DFT results

* InBiSe [P21/m]: rVV10 hole effective mass (harmonic mean over directions) 0.379 m₀, isotropic shear modulus μ (Hill approximation) 7.40 GPa, Young's modulus (Voigt–Reuss–Hill average) 19.64 GPa, isotropic Poisson ratio (VRH) 0.328
* Ta2MgS6 [C2/m]: MS0 (remark: doubtful) hole effective mass (harmonic mean over directions) 1.777 m₀
* ZnSrC2O6 [R-3]: r2SCAN meta-GGA hole effective mass (harmonic mean over directions) 2.687 m₀
* Tl2ZrBr6 [C2/m]: DFT (PBEsol) hole effective mass (harmonic mean over directions) 1.266 m₀
* TlTeS [P1]: DFT (PBEsol) hole effective mass (harmonic mean over directions) 0.156 m₀, isotropic shear modulus μ (Hill approximation) 11.97 GPa, Young's modulus (Voigt–Reuss–Hill average) 29.72 GPa, isotropic Poisson ratio (VRH) 0.241, isotropic aggregate V_P 2.237 km/s
* InAsO4 [I41/amd]: MS0 hole effective mass (harmonic mean over directions) 3.226 m₀
* Ga2Na2TeSe3 [C2]: AM05 hole effective mass (harmonic mean over directions) 0.462 m₀
* AuNCO [Cmcm]: r2SCAN+D3(BJ) (remark: doubtful) hole effective mass (harmonic mean over directions) 0.499 m₀
* In4ZnP4Se [R3m]: r2SCAN meta-GGA hole effective mass (harmonic mean over directions) 0.213 m₀
* Zn2MgSSe2 [I-4m2]: mBEEF hole effective mass (harmonic mean over directions) 0.447 m₀
* ScFrS2 [P63/mmc]: AM05+SOC hole effective mass (harmonic mean over directions) 0.490 m₀
* K3SbSe3 [R3m]: MS2 hole effective mass (harmonic mean over directions) 1.117 m₀
* BaSe3 [Aea2]: DFT (PBEsol) hole effective mass (harmonic mean over directions) 0.500 m₀, highest phonon frequency at q = 0 for the cell used in the calculation 252.7 cm-1
* ScInO3 [Pmn21]: DFT (PBEsol) (remark: doubtful) hole effective mass (harmonic mean over directions) 1.857 m₀
* TaAlCa2O6 [Fm-3m]: r2SCAN+D3(BJ) hole effective mass (harmonic mean over directions) 1.137 m₀, highest phonon frequency at q = 0 for the cell used in the calculation 936.9 cm-1
* CuSiAsS [R3m]: TASK hole effective mass (harmonic mean over directions) 0.452 m₀
* ordered Mg0.5Hg0.5S [R3m]: r2SCAN+rVV10 hole effective mass (harmonic mean over directions) 0.348 m₀
* PbK2Cl6 [P-3m1]: HISS+SOC (remark: doubtful) hole effective mass (harmonic mean over directions) 1.425 m₀
* B2NP [P-4m2]: r2SCAN+D4 hole effective mass (harmonic mean over directions) 0.272 m₀
* SnZnO3 [C2/m]: r2SCAN+rVV10 (remark: doubtful) hole effective mass (harmonic mean over directions) 2.449 m₀
* YCsTe2 [R3m]: DFT (PBEsol) (remark: doubtful) hole effective mass (harmonic mean over directions) 0.381 m₀
* IrLiSe2 [P-3m1]: DFT-LDA hole effective mass (harmonic mean over directions) 0.508 m₀, isotropic shear modulus μ (Hill approximation) 44.17 GPa, Young's modulus (Voigt–Reuss–Hill average) 110.1 GPa, c11 185.3 GPa, c12 62.58 GPa
* BiCaBO4 [C2/m]: DFT-LDA hole effective mass (harmonic mean over directions) 1.147 m₀
* Fr2NaH3 [I4/mmm]: TASK hole effective mass (harmonic mean over directions) 3.453 m₀